a single copper adatom on copper (111) with zirconium on a quarter of the top-layer lattice sites was studied in GGA-PBEsol (remark: the same calculation in r2SCAN+rVV10 missed its lab check on metal adatoms; the added element's arrangement is assumed), where its adatom adsorption energy, E$_{ads}$ = E(slab+atom) − E(slab) − E(atom) equals -3.561 eV.